Computed values

ZrAgAl (P-62m), fixed ZrPtAl cell by DFT (LDA) → N(E) within ~0.2 eV of EF 0.689 states/eV per atom
V2CoIrSi2 (P-4m2) by hybrid DFT (HSE06) → lattice parameter a 3.892 Å, c 11.16 Å, mass density 8.040 g cm⁻³, mean NN distance 2.375 Å, shortest center-to-vertex distance in the Co coordination polyhedron 2.336 Å, first-shell Co bond distance (max.) 2.356 Å
Cs3PoF (Pm-3m) by DFT (LDA) → electron effective mass m* 0.18 mₑ
carbon tetraiodide (I-42m), uniaxial [110] strain of +0.8% by r²SCAN+D3(BJ) → elastic strain energy 0.059 meV/atom, uniaxial stress σ (positive in tension) 0.093 GPa
Sc4IrAu2Zn (R-3m) by DFT (LDA) (remark: doubtful: it includes the strain energy of another functional's geometry) → ΔHf -0.76 eV atom⁻¹
C11H12FIN4O3 (P1), under an applied pressure of 1 GPa by DFT (LDA) → electron effective mass m* 1.84 mₑ
Cd4Sb2Se (I4/mmm) by hybrid DFT (HSE06) → ΔHf 0.08 eV atom⁻¹
SrVCoP2 (I-4m2) by MS-B86bl → N(E) within ~0.2 eV of EF 0.660 states/eV per atom, spin polarization near EF -13.30 %, largest local magnetic moment (spin contribution) 1.222 μ_B